{"compound": "trigonal ordered In0.5Ga0.25Al0.25N", "space_group": "P3m1", "system": "neutral Ga-on-In antisite defect (site 2 of 2), 32-atom cell, chemical potentials of the pure elements", "method": "DFT (PBEsol)", "energy of formation [eV]": -1.36}